Computed values

According to scalar-relativistic MP2, an isolated neutral Ni–Zn atom pair (lowest-energy electronic solution found, vs. two non-interacting atoms) (remark: not checked against measurements) has an interaction energy (0.7 Å apart) of 412.9 eV, an interaction energy (0.8 Å apart) of 249.1 eV, an interaction energy (0.9 Å apart) of 149.5 eV, an interaction energy (1 Å apart) of 91.45 eV, an interaction energy (1.1 Å apart) of 56.38 eV and an interaction energy (1.2 Å apart) of 34.89 eV.
At the DD-PBE0 on HSE06 geometries level, an O interstitial in IGZO (P2/m) (Ga and Zn ordered in rows, charge -1, spin 1/2, about Cs symmetry, nucleus: In with 6 O at 2.12 to 2.24 Å, 5.96 Å from the atom with the most spin, mean of 2 alike) (remark: this charge is never the stable one; the state is in doubt; the isotropic part lacks core polarization) shows an isotropic ¹¹⁵In hyperfine coupling a of -9.28 MHz and an axial ¹¹⁵In hyperfine coupling b (A∥ = a + 2b) of 0.91 MHz.
At the ωB97X-D3(BJ) level, the gas-phase abstraction TaH3Cp2 + H → TaH2Cp2 + H2 shows a reaction entropy at 298 K and 1 bar of 23.7 J/(mol K) and a zero-point contribution to the reaction enthalpy of 0.5 kJ/mol.
At the RPBE ΔSCF on r2SCAN+rVV10 geometries level, a surface Ru atom (bonded to 9 Ru, and to C of the adsorbate; 0.1 Å above the adsorbate-free surface's top heavy atom) beside intact adsorbed CO on bare Ru(0001) (coverage 0.99 per nm²) shows a core-level Ru 3d5/2 binding energy (from the Fermi level, calibrated to one measured line) of 279.90 eV and a core-level Ru 3d5/2 binding-energy shift (relative to the substrate's own line) of -0.10 eV.
At the r2SCAN+rVV10 level, initially clean Cu(100) after adsorption of 15.8 Br atoms per nm² (lateral cell area of 1.01 nm²) (remark: a rebuilt layer, which a real surface needn't reach) shows a mean Bader charge before the modification (lifted surface Cu bonded to 4 Br of the added atoms) of -0.02 e and a mean Bader charge after the modification (lifted surface Cu bonded to 4 Br of the added atoms) of 0.59 e.
At the DFT (r2SCAN) level, the coherent twin boundary on (111) in indium phosphide (F4̄3m) (rotation-type twin, free-carrier density 10×10²⁰ h⁺/cm³) (remark: not checked against measurements) shows a fault energy of 9.8 mJ/m².
According to r2SCAN on HSE06 geometries, a N-on-O substitution next to a vacancy on the O sublattice in rutile germanium dioxide (P4₂/mnm) (charge +2, spin 1/2, about C2v symmetry, nucleus: O with 3 Ge at 1.76 to 1.90 Å, 2.99 Å from the atom with the most spin, mean of 2 alike) has a quadrupole coupling eQVzz/h of ¹⁷O of 7.57 MHz and a net spin on the atom (in its Voronoi cell) of -0.002 electrons.
At the ωB97M-V//r2SCAN+rVV10 level, the reaction Y* + 3 F* + SiH4(g) → Y vacancy + YHF2(g) + SiH3F(g) at a top Y atom (originally bonded to 8 F) on YF3(010) (1.66 nm² cell) (remark: r2SCAN+rVV10 missed its lab check on which materials etch) shows an overall reaction energy per atom removed of 7.84 eV.